Relaxed structures from a DFT study of these cases:
- atomic P on the Ru(10-10) surface; 1.4 P atoms/nm²
- subsurface interstitial P under the Ru(10-10) surface; 1.4 P atoms/nm²
- inward diffusion of P at the Ru(10-10) surface; 1.4 P atoms/nm²
- outward diffusion of P at the Ru(10-10) surface; 1.4 P atoms/nm²
- the transition state for diffusion of P into the Ru(10-10) surface; 1.4 P atoms/nm²

They can include metastable forms, forms that only their symmetry keeps from distorting, and reference structures, such as a clean host or a free molecule. Many lattices were held, and may come from another functional. Learned potentials proposed many of the starting structures, and made any amorphous part.

A slab (1 P and 60 Ru atoms), relaxed in rev-vdW-DF2 with the first 18 atoms held:
61
Lattice="8.127 0 0 0 8.5463 0 0 0 23.7" pbc="T T F"
Ru 1.355 1.068 5.5
Ru 4.064 1.068 5.5
Ru 6.772 1.068 5.5
Ru 1.355 5.341 5.5
Ru 4.064 5.341 5.5
Ru 6.772 5.341 5.5
Ru 0 3.205 6.282
Ru 2.709 3.205 6.282
Ru 5.418 3.205 6.282
Ru 0 7.478 6.282
Ru 2.709 7.478 6.282
Ru 5.418 7.478 6.282
Ru 0 1.068 7.846
Ru 2.709 1.068 7.846
Ru 5.418 1.068 7.846
Ru 0 5.341 7.846
Ru 2.709 5.341 7.846
Ru 5.418 5.341 7.846
Ru 1.355 3.204 8.596
Ru 4.063 3.204 8.596
Ru 6.772 3.206 8.599
Ru 1.355 7.479 8.596
Ru 4.063 7.479 8.596
Ru 6.773 7.477 8.599
Ru 1.356 1.068 10.183
Ru 4.061 1.068 10.182
Ru 6.772 1.068 10.182
Ru 1.359 5.341 10.181
Ru 4.058 5.341 10.18
Ru 6.772 5.342 10.185
Ru 0.003 3.208 10.947
Ru 5.415 3.208 10.947
Ru 0.003 7.474 10.947
Ru 5.414 7.474 10.947
Ru 2.709 3.203 10.966
Ru 2.709 7.48 10.966
Ru 2.709 1.068 12.548
Ru 5.43 1.068 12.516
Ru 8.115 1.068 12.516
Ru 0.007 5.341 12.541
Ru 5.41 5.341 12.541
Ru 2.708 5.341 12.557
Ru 1.35 3.198 13.318
Ru 4.068 3.198 13.318
Ru 6.772 3.205 13.3
Ru 1.35 7.485 13.318
Ru 4.068 7.484 13.318
Ru 6.772 7.478 13.3
Ru 1.312 1.068 14.863
Ru 4.105 1.068 14.862
Ru 6.773 1.068 14.855
Ru 1.366 5.341 14.863
Ru 4.051 5.341 14.864
Ru 6.773 5.341 14.85
Ru 2.709 3.188 15.585
Ru 5.447 3.229 15.551
Ru 8.099 3.229 15.552
Ru 2.709 7.495 15.586
Ru 5.446 7.454 15.551
Ru 8.098 7.454 15.552
P 2.709 1.068 16.779

A slab (1 P and 60 Ru atoms), relaxed in rev-vdW-DF2 with the first 18 atoms held:
61
Lattice="8.127 0 0 0 8.5463 0 0 0 23.7" pbc="T T F"
Ru 1.355 1.068 5.5
Ru 4.064 1.068 5.5
Ru 6.772 1.068 5.5
Ru 1.355 5.341 5.5
Ru 4.064 5.341 5.5
Ru 6.772 5.341 5.5
Ru 0 3.205 6.282
Ru 2.709 3.205 6.282
Ru 5.418 3.205 6.282
Ru 0 7.478 6.282
Ru 2.709 7.478 6.282
Ru 5.418 7.478 6.282
Ru 0 1.068 7.846
Ru 2.709 1.068 7.846
Ru 5.418 1.068 7.846
Ru 0 5.341 7.846
Ru 2.709 5.341 7.846
Ru 5.418 5.341 7.846
Ru 1.355 3.204 8.596
Ru 4.063 3.204 8.594
Ru 6.772 3.204 8.596
Ru 1.354 7.478 8.598
Ru 4.063 7.479 8.594
Ru 6.773 7.478 8.598
Ru 1.354 1.07 10.179
Ru 4.063 1.067 10.18
Ru 6.773 1.07 10.179
Ru 1.354 5.342 10.181
Ru 4.063 5.339 10.178
Ru 6.773 5.342 10.181
Ru 0 3.201 10.952
Ru 2.709 3.204 10.956
Ru 5.418 3.204 10.956
Ru 0 7.483 10.954
Ru 2.712 7.478 10.952
Ru 5.415 7.478 10.952
Ru 2.707 1.058 12.543
Ru 5.421 1.057 12.543
Ru 0.001 5.342 12.537
Ru 2.706 5.344 12.54
Ru 5.422 5.344 12.541
Ru 0 1.076 12.555
Ru 1.357 3.214 13.303
Ru 4.064 3.211 13.305
Ru 6.771 3.214 13.303
Ru 1.349 7.481 13.302
Ru 4.064 7.473 13.313
Ru 6.779 7.48 13.302
Ru 4.064 1.091 14.841
Ru 1.344 1.074 14.859
Ru 6.783 1.074 14.858
Ru 1.339 5.335 14.861
Ru 4.064 5.341 14.851
Ru 6.79 5.335 14.861
Ru 0 3.191 15.544
Ru 0.001 7.485 15.547
Ru 2.689 3.218 15.552
Ru 5.438 3.217 15.552
Ru 2.721 7.429 15.596
Ru 5.409 7.429 15.596
P 4.066 0.218 16.983

A slab (1 P and 60 Ru atoms), relaxed in rev-vdW-DF2 with the first 18 atoms held:
61
Lattice="8.127 0 0 0 8.5463 0 0 0 23.7" pbc="T T F"
Ru 1.355 1.068 5.5
Ru 4.064 1.068 5.5
Ru 6.772 1.068 5.5
Ru 1.355 5.341 5.5
Ru 4.064 5.341 5.5
Ru 6.772 5.341 5.5
Ru 0 3.205 6.282
Ru 2.709 3.205 6.282
Ru 5.418 3.205 6.282
Ru 0 7.478 6.282
Ru 2.709 7.478 6.282
Ru 5.418 7.478 6.282
Ru 0 1.068 7.846
Ru 2.709 1.068 7.846
Ru 5.418 1.068 7.846
Ru 0 5.341 7.846
Ru 2.709 5.341 7.846
Ru 5.418 5.341 7.846
Ru 1.356 3.205 8.599
Ru 4.063 3.205 8.6
Ru 6.772 3.203 8.596
Ru 1.356 7.478 8.599
Ru 4.063 7.478 8.599
Ru 6.772 7.479 8.596
Ru 1.359 1.068 10.183
Ru 4.065 1.068 10.191
Ru 6.775 1.068 10.178
Ru 1.347 5.341 10.189
Ru 4.048 5.341 10.203
Ru 6.762 5.341 10.173
Ru 5.418 3.199 10.949
Ru 8.125 3.197 10.949
Ru 5.418 7.483 10.949
Ru 8.125 7.485 10.949
Ru 2.705 3.204 10.96
Ru 2.706 7.478 10.96
Ru 5.426 1.068 12.545
Ru 2.74 5.341 12.532
Ru 5.422 5.341 12.527
Ru 8.095 5.341 12.497
Ru 0.013 1.068 12.555
Ru 2.72 1.068 12.553
Ru 1.377 3.219 13.334
Ru 4.08 3.198 13.307
Ru 6.77 3.18 13.312
Ru 1.377 7.462 13.334
Ru 4.08 7.483 13.307
Ru 6.77 7.503 13.312
P 0.839 5.344 14.66
Ru 1.354 1.068 14.858
Ru 4.1 1.068 14.88
Ru 6.792 1.069 14.897
Ru 3.968 5.341 14.907
Ru 6.584 5.341 14.885
Ru 2.722 3.13 15.532
Ru 2.722 7.551 15.532
Ru 0.013 3.235 15.571
Ru 5.446 3.184 15.56
Ru 0.011 7.45 15.572
Ru 5.446 7.499 15.56
Ru 1.998 5.34 16.501

A slab (1 P and 60 Ru atoms), relaxed in rev-vdW-DF2 with the first 18 atoms held:
61
Lattice="8.127 0 0 0 8.5463 0 0 0 23.7" pbc="T T F"
Ru 1.355 1.068 5.5
Ru 4.064 1.068 5.5
Ru 6.772 1.068 5.5
Ru 1.355 5.341 5.5
Ru 4.064 5.341 5.5
Ru 6.772 5.341 5.5
Ru 0 3.205 6.282
Ru 2.709 3.205 6.282
Ru 5.418 3.205 6.282
Ru 0 7.478 6.282
Ru 2.709 7.478 6.282
Ru 5.418 7.478 6.282
Ru 0 1.068 7.846
Ru 2.709 1.068 7.846
Ru 5.418 1.068 7.846
Ru 0 5.341 7.846
Ru 2.709 5.341 7.846
Ru 5.418 5.341 7.846
Ru 1.359 3.205 8.594
Ru 4.063 3.207 8.609
Ru 6.768 3.205 8.594
Ru 1.359 7.478 8.594
Ru 4.064 7.476 8.609
Ru 6.768 7.478 8.594
Ru 1.365 1.068 10.185
Ru 4.063 1.068 10.199
Ru 6.762 1.068 10.185
Ru 1.405 5.341 10.157
Ru 4.064 5.341 10.238
Ru 6.721 5.341 10.157
Ru 0 3.193 10.944
Ru 0 7.489 10.944
Ru 2.707 3.192 10.969
Ru 5.42 3.192 10.969
Ru 2.708 7.49 10.969
Ru 5.419 7.49 10.97
P 0 5.345 12.07
Ru 0 1.068 12.549
Ru 2.726 1.067 12.543
Ru 5.401 1.068 12.543
Ru 2.722 5.341 12.555
Ru 5.405 5.341 12.555
Ru 4.062 3.211 13.323
Ru 4.062 7.47 13.324
Ru 1.341 3.175 13.354
Ru 6.786 3.174 13.355
Ru 1.34 7.507 13.354
Ru 6.785 7.508 13.354
Ru 8.125 5.341 14.31
Ru 1.365 1.068 14.879
Ru 4.063 1.068 14.89
Ru 6.762 1.068 14.879
Ru 4.065 5.342 14.98
Ru 2.685 3.15 15.546
Ru 5.443 3.152 15.545
Ru 2.686 7.53 15.547
Ru 5.442 7.53 15.546
Ru 0 3.157 15.565
Ru 0 7.527 15.565
Ru 1.763 5.34 16.102
Ru 6.365 5.341 16.109

A slab (1 P and 60 Ru atoms), relaxed in rev-vdW-DF2 with the first 18 atoms held:
61
Lattice="8.127 0 0 0 8.5463 0 0 0 23.7" pbc="T T F"
Ru 1.355 1.068 5.5
Ru 4.064 1.068 5.5
Ru 6.772 1.068 5.5
Ru 1.355 5.341 5.5
Ru 4.064 5.341 5.5
Ru 6.772 5.341 5.5
Ru 0 3.205 6.282
Ru 2.709 3.205 6.282
Ru 5.418 3.205 6.282
Ru 0 7.478 6.282
Ru 2.709 7.478 6.282
Ru 5.418 7.478 6.282
Ru 0 1.068 7.846
Ru 2.709 1.068 7.846
Ru 5.418 1.068 7.846
Ru 0 5.341 7.846
Ru 2.709 5.341 7.846
Ru 5.418 5.341 7.846
Ru 1.36 3.206 8.598
Ru 4.067 3.205 8.61
Ru 6.768 3.201 8.597
Ru 1.36 7.477 8.598
Ru 4.067 7.477 8.611
Ru 6.768 7.482 8.597
Ru 6.705 5.341 10.148
Ru 1.365 1.068 10.188
Ru 4.072 1.068 10.196
Ru 6.764 1.069 10.192
Ru 1.389 5.341 10.158
Ru 4.055 5.342 10.229
Ru 8.125 7.494 10.95
Ru 2.711 3.197 10.968
Ru 5.417 3.192 10.98
Ru 8.125 3.189 10.95
Ru 2.711 7.486 10.968
Ru 5.417 7.492 10.98
P 8.049 5.342 12.047
Ru 2.763 1.068 12.526
Ru 2.714 5.341 12.547
Ru 5.45 1.068 12.571
Ru 8.125 1.069 12.555
Ru 5.374 5.342 12.562
Ru 4.082 3.198 13.34
Ru 4.082 7.485 13.34
Ru 1.383 3.109 13.361
Ru 6.844 3.27 13.38
Ru 6.844 7.413 13.379
Ru 1.384 7.574 13.361
Ru 0.417 5.341 14.236
Ru 1.346 1.068 14.898
Ru 4.074 1.068 14.884
Ru 6.767 1.069 14.889
Ru 3.831 5.341 14.939
Ru 6.329 5.341 15.248
Ru 2.674 3.129 15.566
Ru 5.409 3.128 15.607
Ru 0.037 3.187 15.586
Ru 0.038 7.496 15.586
Ru 2.674 7.553 15.566
Ru 5.41 7.555 15.607
Ru 1.804 5.341 16.344

A slab (1 P and 60 Ru atoms), relaxed in rev-vdW-DF2 with the first 18 atoms held:
61
Lattice="8.127 0 0 0 8.5463 0 0 0 23.7" pbc="T T F"
Ru 1.355 1.068 5.5
Ru 4.064 1.068 5.5
Ru 6.772 1.068 5.5
Ru 1.355 5.341 5.5
Ru 4.064 5.341 5.5
Ru 6.772 5.341 5.5
Ru 0 3.205 6.282
Ru 2.709 3.205 6.282
Ru 5.418 3.205 6.282
Ru 0 7.478 6.282
Ru 2.709 7.478 6.282
Ru 5.418 7.478 6.282
Ru 0 1.068 7.846
Ru 2.709 1.068 7.846
Ru 5.418 1.068 7.846
Ru 0 5.341 7.846
Ru 2.709 5.341 7.846
Ru 5.418 5.341 7.846
Ru 1.357 3.203 8.597
Ru 4.061 3.203 8.597
Ru 6.773 3.185 8.61
Ru 1.38 7.471 8.562
Ru 4.038 7.471 8.561
Ru 6.773 7.484 8.567
Ru 1.38 1.122 10.195
Ru 4.038 1.124 10.195
Ru 6.773 1.084 10.196
Ru 1.376 5.302 10.196
Ru 4.044 5.302 10.195
Ru 6.774 5.304 10.169
Ru 0.202 7.553 10.818
Ru 5.217 7.555 10.816
Ru 0.002 3.183 10.999
Ru 2.71 3.196 11.024
Ru 5.417 3.183 10.999
Ru 2.71 7.461 10.999
P 6.771 6.822 12.062
Ru 2.71 1.037 12.604
Ru 5.424 1.034 12.631
Ru 8.123 1.034 12.631
Ru 2.71 5.324 12.626
Ru 0.075 5.222 12.653
Ru 5.345 5.221 12.655
Ru 1.369 3.102 13.395
Ru 4.049 3.101 13.395
Ru 6.774 3.165 13.418
Ru 1.36 7.458 13.426
Ru 4.061 7.458 13.426
Ru 6.775 7.659 13.99
Ru 1.371 5.316 14.946
Ru 4.049 5.315 14.945
Ru 1.348 1.031 14.985
Ru 4.073 1.032 14.985
Ru 6.773 5.307 15.026
Ru 6.773 1.238 15.125
Ru 2.71 3.171 15.636
Ru 0.049 3.226 15.678
Ru 5.37 3.227 15.678
Ru 2.711 7.481 15.665
Ru 0.166 7.408 15.877
Ru 5.257 7.409 15.876

A slab (1 P and 60 Ru atoms), relaxed in rev-vdW-DF2 with the first 18 atoms held:
61
Lattice="8.127 0 0 0 8.5463 0 0 0 23.7" pbc="T T F"
Ru 1.355 1.068 5.5
Ru 4.064 1.068 5.5
Ru 6.772 1.068 5.5
Ru 1.355 5.341 5.5
Ru 4.064 5.341 5.5
Ru 6.772 5.341 5.5
Ru 0 3.205 6.282
Ru 2.709 3.205 6.282
Ru 5.418 3.205 6.282
Ru 0 7.478 6.282
Ru 2.709 7.478 6.282
Ru 5.418 7.478 6.282
Ru 0 1.068 7.846
Ru 2.709 1.068 7.846
Ru 5.418 1.068 7.846
Ru 0 5.341 7.846
Ru 2.709 5.341 7.846
Ru 5.418 5.341 7.846
Ru 1.354 3.204 8.594
Ru 4.061 3.203 8.59
Ru 6.773 3.203 8.597
Ru 1.348 7.479 8.605
Ru 4.066 7.48 8.599
Ru 6.771 7.479 8.597
Ru 1.356 1.072 10.18
Ru 4.064 1.071 10.183
Ru 6.777 1.079 10.182
Ru 1.354 5.339 10.18
Ru 4.065 5.337 10.161
Ru 6.777 5.33 10.181
Ru 0.005 7.483 10.945
Ru 2.705 7.481 10.942
Ru 0.001 3.203 10.977
Ru 2.705 3.202 10.953
Ru 5.42 3.194 10.95
Ru 5.425 7.485 10.952
Ru 2.696 1.083 12.544
Ru 2.717 5.33 12.512
Ru 5.394 5.321 12.513
Ru 8.114 1.033 12.595
Ru 5.428 1.078 12.56
Ru 8.112 5.373 12.551
P 6.721 7.416 13.072
Ru 1.346 3.207 13.313
Ru 4.063 3.201 13.311
Ru 6.782 3.211 13.295
Ru 1.429 7.469 13.332
Ru 3.975 7.477 13.275
Ru 4.086 5.316 14.831
Ru 6.779 5.307 14.833
Ru 1.384 1.093 14.883
Ru 4.08 1.108 14.858
Ru 6.815 1.116 14.877
Ru 1.398 5.319 14.857
Ru 5.59 7.505 15.268
Ru 0.057 7.455 15.536
Ru 2.74 3.203 15.593
Ru 5.433 3.206 15.583
Ru 0.03 3.259 15.618
Ru 2.798 7.49 15.553
Ru 8.107 5.409 16.959
